DFT results

Formula; Case; Method; Remark; Segregation energy at the most stable site, relative to a substitutional site in bulk WSi2 (negative = favorable segregation) [eV]
Al-for-W substitution at the CSL interface of tetragonal WSi2(110) and WC-type TaN(0001) (Ta-terminated); area per solute 0.71 nm², supercell with 4:9 surface cells, rotation angle 0.2°, in-plane strains in TaN of 3.1% and 2.3%; RPBE; "not checked against measurements; an idealized interface, with no sites tried inside the TaN"; -1.93
Ni-for-W substitution at the CSL interface of tetragonal WSi2(110) and TiN(111) (Ti-terminated); area per solute 0.71 nm², supercell with 4:9 surface cells, rotation angle 0.2°, in-plane strains in TiN of 1.2% and 0.4%; DFT-PBEsol; "not checked against measurements; an idealized interface, with no sites tried inside the TiN"; -2.21
Al_Si substitutional defect at the (114) symmetric [1-10]-tilt grain boundary in C11b WSi2; one solute per 0.82 nm² of boundary area; RPBE; not checked against measurements; 0.07